Computed values

Hg1 S1 Sn1 (space group #156) by r2SCAN+rVV10 shifted to the HSE06 gap => n∞ 3.22, high-frequency dielectric constant ε∞ 10.4, refractive index at 589 nm 3.90, optical anisotropy Δn in the long-wavelength limit 0.105, birefringence Δn at 589 nm 0.138, threshold energy for direct absorption of 1 per micrometer 1.57 eV
Cl1 Po1 Rh1 (space group #12) by r2SCAN+rVV10 shifted to the HSE06 gap => n∞ 3.30, high-frequency dielectric constant ε∞ 10.9, refractive index at 589 nm 4.44, optical anisotropy Δn in the long-wavelength limit 0.516, birefringence Δn at 589 nm 1.096, threshold energy for direct absorption of 1 per micrometer 1.68 eV
Ag2 Cl6 Pd1 Sr1 (space group #1) by r2SCAN+rVV10 shifted to the HSE06 gap => n∞ 2.07, high-frequency dielectric constant ε∞ 4.28, refractive index at 589 nm 2.24, optical anisotropy Δn in the long-wavelength limit 0.331, birefringence Δn at 589 nm 0.533, threshold energy for direct absorption of 1 per micrometer 2.54 eV
Ag4SiO4 (space group P42/n) by r2SCAN shifted to the HSE06 gap => n∞ 2.22, high-frequency dielectric constant ε∞ 4.91, refractive index at 589 nm 2.38, optical anisotropy Δn in the long-wavelength limit 0.009, birefringence Δn at 589 nm 0.033, threshold energy for direct absorption of 1 per micrometer 2.42 eV
Au7 I1 P10 (space group #189) by r2SCAN shifted to the HSE06 gap => n∞ 3.58, high-frequency dielectric constant ε∞ 12.8, refractive index at 589 nm 4.24, optical anisotropy Δn in the long-wavelength limit 0.238, birefringence Δn at 589 nm 0.771, threshold energy for direct absorption of 1 per micrometer 1.43 eV
F6 Rb1 Tc1 (space group #166) by r2SCAN shifted to the HSE06 gap => n∞ 1.63, high-frequency dielectric constant ε∞ 2.65, refractive index at 589 nm 2.09, optical anisotropy Δn in the long-wavelength limit 0.065, birefringence Δn at 589 nm 0.402, threshold energy for direct absorption of 1 per micrometer 2.04 eV
Bi2TeSeCl2 (space group P3m1) by r2SCAN+rVV10 shifted to the HSE06 gap => n∞ 2.89, high-frequency dielectric constant ε∞ 8.37, refractive index at 589 nm 3.29, optical anisotropy Δn in the long-wavelength limit 0.293, birefringence Δn at 589 nm 0.472, threshold energy for direct absorption of 1 per micrometer 1.84 eV
Ca2UF8 (space group I4/mmm) by r2SCAN+U shifted to the HSE06 gap => n∞ 1.50, high-frequency dielectric constant ε∞ 2.25, refractive index at 589 nm 1.51, optical anisotropy Δn in the long-wavelength limit 0.019, birefringence Δn at 589 nm 0.021, Abbe number 77
C15H22AlNO (space group #2) by r2SCAN+rVV10 shifted to the HSE06 gap => n∞ 1.70, high-frequency dielectric constant ε∞ 2.89, refractive index at 589 nm 1.74, optical anisotropy Δn in the long-wavelength limit 0.309, birefringence Δn at 589 nm 0.364, Abbe number 22
VO(H2PO2)2·H2O (space group #15) by r2SCAN+U+rVV10 shifted to the HSE06 gap => n∞ 1.70, high-frequency dielectric constant ε∞ 2.88, refractive index at 589 nm 1.72, optical anisotropy Δn in the long-wavelength limit 0.140, birefringence Δn at 589 nm 0.149, Abbe number 49
SmZrF7 (space group P21) by r2SCAN shifted to the HSE06 gap => n∞ 1.47, high-frequency dielectric constant ε∞ 2.17, refractive index at 589 nm 1.48, optical anisotropy Δn in the long-wavelength limit 0.013, birefringence Δn at 589 nm 0.014, Abbe number 81
Bi2CmO4I (space group #123) by r2SCAN shifted to the HSE06 gap => n∞ 2.37, high-frequency dielectric constant ε∞ 5.60, refractive index at 589 nm 2.47, optical anisotropy Δn in the long-wavelength limit 0.104, birefringence Δn at 589 nm 0.121, threshold energy for direct absorption of 1 per micrometer 3.20 eV